[EAM (force field)] CoAg (space group P-6m2): shear modulus (Hill average) = 45.85 GPa, Young's modulus (Hill average) = 124.3 GPa, elastic constant C11 = 225.9 GPa, elastic constant C12 = 130.1 GPa, elastic constant C13 = 95.94 GPa, elastic constant C33 = 202.2 GPa
[SevenNet-l3i5 (machine-learned potential)] Al6AsP2Sb3 (space group Cm): shear modulus (Hill average) = 25.87 GPa, Young's modulus (Hill average) = 67.57 GPa, highest zone-centre vibration of the computed cell = 367.4 cm⁻¹, energy of mixing from Al2AsSb and Al2PSb in the R3m structure = -0.346 meV/atom
[PET-MAD-S 1.6 (machine-learned potential)] Li3TlTe3 (space group Pm-3m): shear modulus (Hill average) = 12.79 GPa, Young's modulus (Hill average) = 33.08 GPa, elastic constant C11 = 54.94 GPa, elastic constant C12 = 12.64 GPa, elastic constant C44 = 9.02 GPa, Poisson's ratio (Hill average) = 0.294
[GGA-PBE] Cd5HgS2Se4 (space group P3m1): shear modulus (Hill average) = 14.97 GPa, Young's modulus (Hill average) = 40.57 GPa, elastic constant C11 = 67.85 GPa, elastic constant C12 = 39.13 GPa
[PET-MAD-S 1.6+D3(BJ) (machine-learned potential)] YScAl4N6 (space group Pm): shear modulus (Hill average) = 126.1 GPa, Young's modulus (Hill average) = 282.3 GPa, highest zone-centre vibration of the computed cell = 817.8 cm⁻¹, energy of mixing from YSc5N6 and YAl5N6 in the P2/m structure = 91.04 meV/atom, Poisson's ratio (Hill average) = 0.119, longitudinal speed of sound in a polycrystal = 8.029 km/s
[GGA-PBEsol] Al3InAsSb3 (space group Pm): shear modulus (Hill average) = 28.03 GPa, Young's modulus (Hill average) = 71.63 GPa, highest zone-centre vibration of the computed cell = 333.5 cm⁻¹, energy of mixing from Al4AsSb3 and In4AsSb3 in the Amm2 structure = 10.24 meV/atom, Poisson's ratio (Hill average) = 0.278, Vickers hardness (empirical estimate) = 4.232 GPa
[PET-OMAD-S (machine-learned potential)] ordered Al0.5Ga0.5Sb (space group P-4m2): shear modulus (Hill average) = 27.87 GPa, Young's modulus (Hill average) = 70.01 GPa, energy of mixing from GaSb and AlSb in the F-43m structure = 3.818 meV/atom, Poisson's ratio (Hill average) = 0.256, longitudinal speed of sound in a polycrystal = 4.165 km/s, transverse speed of sound in a polycrystal = 2.385 km/s
[MACE-MPA-0 (machine-learned potential)] GeSi5C5Sn (space group P3m1): shear modulus (Hill average) = 75.99 GPa, Young's modulus (Hill average) = 194.5 GPa, elastic constant C11 = 247.2 GPa, elastic constant C12 = 72.74 GPa, elastic constant C13 = 103.2 GPa, elastic constant C33 = 283.7 GPa